Simulation summary

| Crystal | Symmetry | Case | Theory | Calculated smallest direct gap [eV] |
|---|---|---|---|---|
| Al2GaInN4 | #156 | [0001] axis strained uniaxially by +3% | PBE0@PBE | 2.649 |
| Zn2CaAs2 | #164 | - | B3LYP | 1.524 |